Simulation summary

| crystal | space group | functional | result |
|---|---|---|---|
| RuY2LuGdBr5 | P42/nnm | r²SCAN | density 5.67 g cm⁻³; energy relative to competing phases -2 meV/atom; E_coh per atom 4.56 eV atom⁻¹ |
| HfInYTe5 | I4mm | r2SCAN+rVV10 | density 7.26 g cm⁻³; energy relative to competing phases 334 meV/atom; E_coh per atom 3.97 eV atom⁻¹; density of states at the Fermi level 0.42 per eV per atom |
| Mg7VO8 | R-3m | r2SCAN+U | density 3.86 g cm⁻³; energy relative to competing phases 1 meV/atom |
| TcOsSrNaO6 | R3 | r²SCAN | density 7.00 g cm⁻³; energy relative to competing phases 8 meV/atom; E_coh per atom 5.36 eV atom⁻¹ |
| Ce2ReOs3 | P63/mmc | r²SCAN | density 15.68 g cm⁻³; energy relative to competing phases -16 meV/atom; E_coh per atom 6.87 eV atom⁻¹; density of states at the Fermi level 1.22 per eV per atom |
| AlNa4NH4 | P3m1 | r2SCAN+rVV10 | density 1.88 g cm⁻³; energy relative to competing phases 76 meV/atom; E_coh per atom 2.74 eV atom⁻¹ |
| FeIn2Te4 | Cm | r²SCAN | density 5.47 g cm⁻³; energy relative to competing phases 57 meV/atom; E_coh per atom 2.95 eV atom⁻¹ |
| Au5SbS4 | Cm | r2SCAN+rVV10 | density 8.94 g cm⁻³; energy relative to competing phases 39 meV/atom; E_coh per atom 3.50 eV atom⁻¹ |
| NiSn2Te3 | P-3m1 | r2SCAN+rVV10 | density 7.01 g cm⁻³; energy relative to competing phases 128 meV/atom; E_coh per atom 3.37 eV atom⁻¹; density of states at the Fermi level 0.36 per eV per atom |
| BiLaO2 | P-3 | r2SCAN+rVV10 | density 7.59 g cm⁻³; energy relative to competing phases 111 meV/atom; E_coh per atom 5.64 eV atom⁻¹; density of states at the Fermi level 0.01 per eV per atom |
| FeBaTe3 | P1 | r²SCAN | density 5.45 g cm⁻³; energy relative to competing phases 49 meV/atom; E_coh per atom 3.57 eV atom⁻¹; density of states at the Fermi level 0.21 per eV per atom |
| PdCoSrP2 | Cmme | r²SCAN | density 5.84 g cm⁻³; E_coh per atom 4.31 eV atom⁻¹; density of states at the Fermi level 0.473 per eV per atom |
| YCoB2O6 | P-31c | r2SCAN+U | density 4.52 g cm⁻³; energy relative to competing phases 55 meV/atom |
| Mg3LaAs3 | Pnnm | r2SCAN+rVV10 | density 4.10 g cm⁻³; E_coh per atom 3.76 eV atom⁻¹ |
| BaZrO2 | I4/mmm | r²SCAN | density 5.51 g cm⁻³; energy relative to competing phases 151 meV/atom; E_coh per atom 6.20 eV atom⁻¹; density of states at the Fermi level 0.27 per eV per atom |
| Co3B7O13Br | Cc | r²SCAN | density 4.06 g cm⁻³; energy relative to competing phases 7 meV/atom; E_coh per atom 6.18 eV atom⁻¹ |